Computed values

| crystal | case | method | remark | energy barrier for polarization reversal [meV per formula unit] |
|---|---|---|---|---|
| wurtzite GaN doped with 8.33% Gd on the cation sites | (0001)-oriented film at +1% epitaxial strain, biaxial, one Ga₄₄Gd₄N₄₈ special quasirandom structure, uniform switching through the hexagonal layered (h-BN-type) phase | HSE06 on r²SCAN+rVV10 geometries | not checked against measurements | 470.0 |